{"compound": "(TiO₂)₀.₇₁₁(HfO₂)₀.₂₅₈(Al₂O₃)₀.₀₃₁ glass", "method": "r2SCAN+rVV10", "remark": "a learned potential made the glass", "material density [g cm⁻³]": 5.331, "modulus of elasticity [GPa]": 123, "mean coordination of the cations": 5.76, "bond length averaged over all bonds [angstrom]": 1.979, "E_form [eV atom⁻¹]": -3.39}
{"compound": "(ZnO)₀.₄₄₉(SnO₂)₀.₂₈₉(GeO₂)₀.₁₉₃(Al₂O₃)₀.₀₇ glass", "method": "r2SCAN+rVV10", "remark": "a learned potential made the glass", "material density [g cm⁻³]": 5.457, "modulus of elasticity [GPa]": 108, "mean coordination of the cations": 4.88, "bond length averaged over all bonds [angstrom]": 1.963, "E_form [eV atom⁻¹]": -1.89}
{"compound": "glassy Ni₃₆Fe₃₃Si₁₇B₁₄", "method": "r²SCAN", "remark": "a learned potential made the glass", "material density [g cm⁻³]": 7.241, "average coordination number Z": 11.9, "bond length averaged over all bonds [angstrom]": 2.451, "E_form [eV atom⁻¹]": -0.159}
{"compound": "(In₂O₃)₀.₂₉₉(GeO₂)₀.₂₈₆(SnO₂)₀.₂₄₇(ZnO)₀.₁₆₉ glass", "method": "r2SCAN+rVV10", "remark": "a learned potential made the glass", "material density [g cm⁻³]": 6.268, "modulus of elasticity [GPa]": 105, "mean coordination of the cations": 5.38, "bond length averaged over all bonds [angstrom]": 2.060, "E_form [eV atom⁻¹]": -1.76}
{"compound": "(SiO₂)₀.₉₆₄(Li₂O)₀.₀₃₆ glass", "method": "r2SCAN+rVV10", "remark": "a learned potential made the glass", "material density [g cm⁻³]": 2.231, "modulus of elasticity [GPa]": 68.6, "mean coordination of the cations": 3.98, "bond length averaged over all bonds [angstrom]": 1.646, "E_form [eV atom⁻¹]": -2.95}
{"compound": "(HfO₂)₀.₈₃(SiO₂)₀.₁₇ glass", "method": "r2SCAN+rVV10", "remark": "a learned potential made the glass", "material density [g cm⁻³]": 8.315, "modulus of elasticity [GPa]": 133, "mean coordination of the cations": 5.93, "bond length averaged over all bonds [angstrom]": 2.051, "E_form [eV atom⁻¹]": -3.59}
{"compound": "amorphous In45Ga36Sn19 oxide", "method": "r2SCAN+rVV10", "remark": "a learned potential made the glass", "material density [g cm⁻³]": 6.281, "modulus of elasticity [GPa]": 110, "mean coordination of the cations": 5.32, "bond length averaged over all bonds [angstrom]": 2.058, "E_form [eV atom⁻¹]": -1.84}
{"compound": "(In₂O₃)₀.₄₅₆(HfO₂)₀.₄(Al₂O₃)₀.₁₄₄ glass", "method": "r2SCAN+rVV10", "remark": "a learned potential made the glass", "material density [g cm⁻³]": 6.912, "modulus of elasticity [GPa]": 115, "mean coordination of the cations": 5.53, "bond length averaged over all bonds [angstrom]": 2.084, "E_form [eV atom⁻¹]": -2.56}
{"compound": "amorphous Ge52Zr30Ta18 oxide", "method": "r2SCAN+rVV10", "remark": "a learned potential made the glass", "material density [g cm⁻³]": 5.170, "modulus of elasticity [GPa]": 79.4, "mean coordination of the cations": 5.10, "bond length averaged over all bonds [angstrom]": 1.938, "E_form [eV atom⁻¹]": -2.54}
{"compound": "amorphous Si49Al29B22 oxide", "method": "r2SCAN+rVV10", "remark": "a learned potential made the glass", "material density [g cm⁻³]": 2.244, "modulus of elasticity [GPa]": 59.3, "mean coordination of the cations": 3.83, "bond length averaged over all bonds [angstrom]": 1.617, "E_form [eV atom⁻¹]": -2.90}
{"compound": "amorphous Ti38Nb29Si17Al16 oxide", "method": "r2SCAN+rVV10", "remark": "a learned potential made the glass", "material density [g cm⁻³]": 3.692, "modulus of elasticity [GPa]": 92.4, "mean coordination of the cations": 5.04, "bond length averaged over all bonds [angstrom]": 1.871, "E_form [eV atom⁻¹]": -3.07}
{"compound": "(SiO₂)₀.₉₇₄(Y₂O₃)₀.₀₂₆ glass", "method": "r2SCAN+rVV10", "remark": "a learned potential made the glass", "material density [g cm⁻³]": 2.396, "modulus of elasticity [GPa]": 67.9, "mean coordination of the cations": 4.08, "bond length averaged over all bonds [angstrom]": 1.665, "E_form [eV atom⁻¹]": -3.00}